the initially bare amorphous InGaZnO4 surface at an adsorbed HBr coverage of 3.4 nm⁻² (A = 1.16 nm² per surface cell) was studied in r2SCAN+rVV10 (remark: a rebuilt layer, which a real surface needn't reach; one patch of a glass that a learned potential made), where its mean Bader charge before modification of surface Ga bonded to 1 Br of the added atoms equals 1.90 e, its mean QTAIM (Bader) atomic charge of surface Ga in the modified surface, 1 added Br attached equals 1.80 e, its average initial length of the Ga–O back bonds left unbroken by the modification, for surface Ga atoms that bond to 1 added Br equals 1.852 Å and its ⟨d(Ga–O)⟩ of the intact back bonds after modification for surface Ga bonded to 1 of the added Br atoms equals 1.852 Å.
Within r2SCAN+rVV10, Si0.5Ge0.5(100)-(2×1), with one H on each dimer atom, after replacing 1.6 H per nm² by I (A = 1.23 nm² per surface cell) (remark: one random arrangement of the alloy) is found to have a mean Bader charge before modification of surface Ge bonded to 1 I of the added atoms of 0.19 e, a mean QTAIM (Bader) atomic charge of surface Ge in the modified surface, 1 added I attached of 0.11 e, a mean length of the intact back bonds to Ge, Si before the modification (surface Ge bonded to 1 I of the added atoms) of 2.439 Å and a mean length of the intact back bonds to Ge, Si after the modification (surface Ge bonded to 1 I of the added atoms) of 2.443 Å.
an initially clean α-Al2O3(0001) slab in which 5.1 oxygen atoms per nm² have each been exchanged for 2 Br (A = 1.37 nm² per surface cell) was studied in r2SCAN+rVV10 (remark: a rebuilt layer, which a real surface needn't reach), where its mean Bader charge before modification of surface Al bonded to 1 Br of the added atoms equals 2.57 e, its mean QTAIM (Bader) atomic charge of surface Al in the modified surface, 1 added Br attached equals 2.55 e, its average initial length of the Al–O back bonds left unbroken by the modification, for surface Al atoms that bond to 1 added Br equals 1.824 Å and its ⟨d(Al–O)⟩ of the intact back bonds after modification for surface Al bonded to 1 of the added Br atoms equals 1.856 Å.
initially bare amorphous HfO2, after replacing 5.0 O per nm² by 2 Cl each (1.20 nm² cell) was studied in r2SCAN+rVV10 (remark: a rebuilt layer, which a real surface needn't reach; one patch of a glass that a learned potential made), where its ⟨q_Bader⟩ before modification, lifted surface Hf bonded to 5 added Cl equals 2.66 e and its mean q_Bader(Hf) after modification, lifted surface Hf bonded to 5 added Cl atoms equals 2.47 e.
initially clean monoclinic ZrO2(-111) with 3.0 HF per nm² adsorbed (A = 1.33 nm² per surface cell) was studied in r2SCAN+rVV10 (remark: a rebuilt layer, which a real surface needn't reach), where its mean Bader charge before modification of surface Zr bonded to 1 F of the added atoms equals 2.65 e, its mean QTAIM (Bader) atomic charge of surface Zr in the modified surface, 1 added F attached equals 2.70 e, its average initial length of the Zr–O back bonds left unbroken by the modification, for surface Zr atoms that bond to 1 added F equals 2.150 Å and its ⟨d(Zr–O)⟩ of the intact back bonds after modification for surface Zr bonded to 1 of the added F atoms equals 2.167 Å.
Within r2SCAN+rVV10, (010)-oriented NiSi (Pnma axes, b shortest) with 7.1 fluorine atoms per square nanometer adsorbed on its previously bare surface (A = 1.13 nm² per surface cell) (remark: a rebuilt layer, which a real surface needn't reach; the starting surface has a lower form) is found to have a mean Bader charge before modification of surface Si bonded to 1 F of the added atoms of 0.29 e, a mean QTAIM (Bader) atomic charge of surface Si in the modified surface, 1 added F attached of 1.27 e, a mean back-bond length before the modification step for surface silicon that takes up 1 added F (only bonds to nickel and silicon that remain intact) of 2.365 Å and an avg. length of intact Si–Ni/Si–Si back bonds, after modification, surface Si with 1 added F of 2.328 Å.
Within r2SCAN+rVV10, the clean Cu(111) surface after uptake of 18.2 F atoms/nm² (A = 0.66 nm² per surface cell) (remark: a rebuilt layer, which a real surface needn't reach) is found to have a ⟨q_Bader⟩ before modification, lifted surface Cu bonded to 5 added F of -0.03 e, a mean q_Bader(Cu) after modification, lifted surface Cu bonded to 5 added F atoms of 1.40 e, a mean length before the modification step of the back bonds to copper that remain intact, at a lifted surface copper atom bonded to 5 of the added fluorine atoms of 2.518 Å and an avg. d(Cu–Cu) of intact backbonds after modification (lifted surface Cu bound to 5 added F) of 3.118 Å.
a β-Si3N4(0001) slab first terminated by 6.0 F and 6.0 NH per nm², now with 3 additional F in place of each of 4.0 N per nm² (A = 1.50 nm² per surface cell) was studied in r2SCAN+rVV10 (remark: a rebuilt layer, which a real surface needn't reach), where its ⟨q_Bader⟩ before modification, lifted surface Si bonded to 1 added F equals 3.27 e, its mean q_Bader(Si) after modification, lifted surface Si bonded to 1 added F atoms equals 3.31 e, its average length of the intact Si–N back bonds before surface modification (lifted surface Si bonded to 1 added F) equals 1.715 Å and its d_avg of uncleaved silicon–nitrogen back bonds once the surface is modified (lifted surface Si carrying 1 added F) equals 1.700 Å.
AlN(10-10), with one OH on each top Al and one H on each top N, after adsorbing 6.5 HCl per nm² (A = 0.93 nm² per surface cell) was studied in r2SCAN+rVV10 (remark: a rebuilt layer, which a real surface needn't reach; the starting surface has a lower form), where its ⟨q_Bader⟩ before modification, lifted surface N bonded to 2 added H equals -2.09 e and its mean q_Bader(N) after modification, lifted surface N bonded to 2 added H atoms equals -1.11 e.
Within r2SCAN+rVV10, the clean Al(111) surface after uptake of 7.3 H atoms/nm² (A = 0.83 nm² per surface cell) (remark: a rebuilt layer, which a real surface needn't reach) is found to have a ⟨q_Bader⟩ before modification, lifted surface Al bonded to 4 added H of 0.01 e, a mean q_Bader(Al) after modification, lifted surface Al bonded to 4 added H atoms of 2.29 e, a mean length before the modification step of the back bonds to aluminum that remain intact, at a lifted surface aluminum atom bonded to 4 of the added hydrogen atoms of 2.820 Å and an avg. d(Al–Al) of intact backbonds after modification (lifted surface Al bound to 4 added H) of 3.021 Å.
Within r2SCAN+rVV10, Si(111), with one H on each top Si atom, after replacing 7.8 H per nm² by Cl (1.15 nm² cell) is found to have a mean Bader charge before modification of surface Si bonded to 1 Cl of the added atoms of 0.67 e, a mean QTAIM (Bader) atomic charge of surface Si in the modified surface, 1 added Cl attached of 0.71 e, a d_bb(Si–Si), mean over intact back bonds, before modification, surface Si bonded to 1 added Cl of 2.346 Å and a post-modification average Si–Si back-bond distance (unbroken bonds) at surface Si sites with 1 added Cl of 2.349 Å.
the HCl-exposed hydroxylated wurtzite ZnO(0001) surface (initially 5.6 bridging OH per nm², 0.9 HCl per nm² adsorbed) (A = 1.08 nm² per surface cell) was studied in r2SCAN+rVV10 (remark: a rebuilt layer, which a real surface needn't reach; the polar slab has an unscreened field), where its mean Bader charge before modification of surface Zn bonded to 1 Cl of the added atoms equals 1.30 e, its mean QTAIM (Bader) atomic charge of surface Zn in the modified surface, 1 added Cl attached equals 1.30 e, its average initial length of the Zn–O back bonds left unbroken by the modification, for surface Zn atoms that bond to 1 added Cl equals 2.004 Å and its ⟨d(Zn–O)⟩ of the intact back bonds after modification for surface Zn bonded to 1 of the added Cl atoms equals 2.008 Å.